Ni6Si2B (P-62m) by r2SCAN => magnetic moment 0.00 Bohr magnetons per atom
Ba2HfNbO6 (Fm-3m), (210) surface by PBEsol => WF 1.81 eV
ordered CdSb0.75As0.25 (P21), temperature: 300 by Boltzmann equation in r²SCAN+rVV10 => direction-averaged lattice contribution to the thermal conductivity at 300 K from Boltzmann transport theory at the r2SCAN level 0.89 W m-1 K-1, lattice contribution to the thermal conductivity along the least conducting axis at 300 K, calculated by solving the BTE with the r²SCAN functional 0.76 W m-1 K-1, ratio of maximum to minimum directional lattice thermal conductivity at 300 K from the Boltzmann transport equation with the r2SCAN functional 1.43, r2SCAN Boltzmann-equation mean phonon linewidth relative to frequency at 300 K 4.70 %, wave-like tunneling fraction of the lattice thermal conductivity at 300 K from the Boltzmann transport equation with r2SCAN 16.00 %
BaMg2Bi2 (Pnma) by r2SCAN => magnetic moment 0.00 Bohr magnetons per atom
Sr3Cu2O5 (Immm) by r²SCAN+U => theoretical density 5.58 g/cm3, E_hull (compound itself excluded from the hull) 4 meV atom⁻¹
H-type lanthanum pyrosilicate by r²SCAN0 => magnetic moment 0.00 Bohr magnetons per atom
Bi2Ge4Se7 (R-3m) by HSE06 => computed minimum direct band gap 0.40 eV
ordered SnAs1.5P0.5 (013) surface (Imm2) by r2SCAN (remark: may be polar) => surface energy per unit area 0.41 J m⁻²
YIn7N8 (P3m1) by r2SCAN => optical dielectric constant calculated with r2SCAN 7.80
GdTa7O19 (10-12) surface (P-6c2) by r2SCAN => surface energy per unit area 1.29 J m⁻²
Zr2TiO6 (P21/c), (10-2) surface by r2SCAN => surface energy per unit area 1.22 J m⁻²
NaCuO2 (sodium cuprate(III)) (C2/m), temperature: 300 by r²SCAN+U => r2SCAN+U Boltzmann-transport lattice thermal conductivity κl along the highest-κ direction at 300 K 40.07 W m-1 K-1, κl,avg (300 K, isotopically pure, BTE, r²SCAN+U) 18.74 W m-1 K-1, four-phonon contribution to the total scattering rate of heat-carrying phonons at 300 K (BTE, r2SCAN+U) 13.3 %, mean free path at which the normalized cumulative κph reaches 0.5 at 300 K in r²SCAN+U BTE calculations 24.5 nm, a-axis lattice thermal conductivity κ_lat at 300 K (r2SCAN+U, phonon BTE) 6.29 W m-1 K-1, b-axis lattice thermal conductivity κl at T = 300 K from Boltzmann transport theory at the r²SCAN+U level 40.07 W m-1 K-1